According to WC, a (001) film of CoPtNi (about 13 Å thick ({0001} on the underlying hexagonal axes), with Au for the outermost Pt) has a magnetic moment of 0.89 Bohr magnetons per atom.

According to DFT-PBE, the (110) surface of VMn2Si in Fm-3m (5.9 Å film) (remark: doubtful) has a magnetic moment of 0.58 Bohr magnetons per atom.